{"compound": "clean (100) surface of TiN", "system": "reaction Ru(EtCp)2 → C14H17Ru* + H* (by C-H scission, on the surface's metal atoms; Ru(EtCp)2 = bis(ethylcyclopentadienyl)ruthenium) at a full inhibitor layer of octylphosphonic acid (bound by OctPO3H2 → PC8H18O3* + ½ H2; 5.0 per nm²), less one molecule per cell,, 1.78 nm² slab cell, gas phase at 10 Pa", "method": "transition-state theory on rev-vdW-DF2//r2SCAN+rVV10", "remark": "not checked against measurements; a lower path may exist; from a constrained structure, not a true saddle; its electronic state is in doubt; the final products' energy is unknown; with estimated vibrations", "lg(r_net / s⁻¹) per site, competing pathways excluded, T = 150 °C": -38.3, "lg(r_net / s⁻¹) per site, competing pathways excluded, T = 250 °C": -31.2, "lg(r_net / s⁻¹) per site, competing pathways excluded, T = 350 °C": -26.3}
{"compound": "methylated a-SiO2 representing SiOCH, with surface densities of 2.8 nm⁻² for Si-CH3 and 1.4 nm⁻² for OH", "system": "reaction Ru(tmm)(CO)3 → Ru(tmm)(CO)2* + CO (Ru(tmm)(CO)3 = tricarbonyl(trimethylenemethane)ruthenium) at a full inhibitor layer of (3-aminopropyl)triethoxysilane (bound by APTES + H* → SiC7H18NO2* + C2H6O; 0.7 per nm²), 1.45 nm² slab cell, gas phase at 10 Pa", "method": "transition-state theory on HSE06-D3(BJ)//r2SCAN+rVV10", "remark": "not checked against measurements; one patch of a glass that a learned potential made; the slab may have a lower form; with estimated vibrations", "lg(r_net / s⁻¹) per site, competing pathways excluded, T = 150 °C": -16.1, "lg(r_net / s⁻¹) per site, competing pathways excluded, T = 250 °C": -13.1, "lg(r_net / s⁻¹) per site, competing pathways excluded, T = 350 °C": -11.1}
{"compound": "OH-terminated amorphous HfO2 (6.7 OH nm⁻²)", "system": "reaction O-[C2H6ClSi]* + Hf(NMe2)4 → O-Hf(NMe2)3* + [C2H6ClSi]NMe2 (Hf(NMe2)4 = tetrakis(dimethylamido)hafnium) at a full inhibitor layer of dichlorodimethylsilane (bound by SiMe2Cl2 + H* → SiC2H6Cl* + HCl; 3.3 per nm²), less one molecule per cell,, 1.19 nm² slab cell, gas phase at 10 Pa", "method": "transition-state theory on ωB97M-V//r2SCAN+rVV10", "remark": "not checked against measurements; an unconfirmed saddle; one patch of a glass that a learned potential made; with estimated vibrations", "lg(r_net / s⁻¹) per site, competing pathways excluded, T = 150 °C": -16.1, "lg(r_net / s⁻¹) per site, competing pathways excluded, T = 250 °C": -14.3, "lg(r_net / s⁻¹) per site, competing pathways excluded, T = 350 °C": -13.0}
{"compound": "bare Cu(111) slab", "system": "reaction Hf(NMe2)4 → C8H23HfN4* + H* (by C-H scission; Hf(NMe2)4 = tetrakis(dimethylamido)hafnium) at a full inhibitor layer of butyltrihydroxysilane (bound by Si(nBu)(OH)3 → SiC4H11O3* + ½ H2; 5.4 per nm²), less one molecule per cell,, 1.48 nm² slab cell, gas phase at 10 Pa", "method": "transition-state theory on optB88-vdW//r2SCAN+rVV10", "remark": "not checked against measurements; from a constrained structure, not a true saddle; the final products' energy is unknown; the inhibitors move aside, over an unknown barrier; the reference layer relaxed to a lower form; with estimated vibrations", "lg(r_net / s⁻¹) per site, competing pathways excluded, T = 150 °C": -34.0, "lg(r_net / s⁻¹) per site, competing pathways excluded, T = 250 °C": -28.5, "lg(r_net / s⁻¹) per site, competing pathways excluded, T = 350 °C": -24.8}
{"compound": "bare W(110) slab", "system": "reaction [C4H9S]* + HfI4 → I* + [C4H9S]HfI3 at a full inhibitor layer of butanethiol (bound by BuSH → C4H9S* + ½ H2; 6.1 per nm²), 1.48 nm² slab cell, gas phase at 10 Pa", "method": "transition-state theory on optB88-vdW//r2SCAN+rVV10", "remark": "not checked against measurements; an inhibitor lifts off the surface, over an unknown barrier; from a constrained structure, not a true saddle; the final products' energy is unknown; with estimated vibrations", "lg(r_net / s⁻¹) per site, competing pathways excluded, T = 150 °C": -43.5, "lg(r_net / s⁻¹) per site, competing pathways excluded, T = 250 °C": -35.6, "lg(r_net / s⁻¹) per site, competing pathways excluded, T = 350 °C": -30.2}
{"compound": "bare Ru(0001)", "system": "reaction Ru(acac)3 → Ru(acac)2* + acac* (Ru(acac)3 = tris(acetylacetonato)ruthenium) at a full inhibitor layer of (dimethylamino)trimethylsilane (bound by SiMe3(NMe2) → SiC5H14N* + ½ H2; 1.9 per nm²), less one molecule per cell,, 1.57 nm² cell, gas at 10 Pa", "method": "transition-state theory on rev-vdW-DF2//r2SCAN+rVV10", "remark": "not checked against measurements; the product can fall back, so it assumes a further step that takes 1 s; with estimated vibrations", "lg(r_net / s⁻¹) per site, competing pathways excluded, T = 150 °C": -1.8, "lg(r_net / s⁻¹) per site, competing pathways excluded, T = 250 °C": -2.9, "lg(r_net / s⁻¹) per site, competing pathways excluded, T = 350 °C": -4.3}